First-principles data

| Formula | Space group | Theory | Remark | Calculated VBM–CBM gap [eV] | experiment |
|---|---|---|---|---|---|
| kononovite (NaMg(SO4)F) | - | DD-r2SCANH | - | 10.8 | - |
| SrBe4O5 | C2, no. 5 | DD-RSH-CAM with spin-orbit coupling | - | 8.1 | - |
| Sr3SnTeS7 | P63 | r2SCANh | - | 3.5 | - |
| TbSF | P4/nmm | r2SCAN | 4f levels left out | 1.7 | - |
| LiCaAlF6 | P31c, no. 159 | HSE06 | - | 9.7 | LiCaAlF6 (Li2ZrF6 type, P-31c): band gap 12.65 eV |
| ordered Sr0.5Ca0.5SnN2 | R-3m, no. 166 | evGW0 | - | 2.4 | - |
| MgNbF6 | Fm-3m | r2SCAN | - | 0.7 | - |
| LiLuSe2 | R-3m, no. 166 | HSE06 | - | 2.5 | - |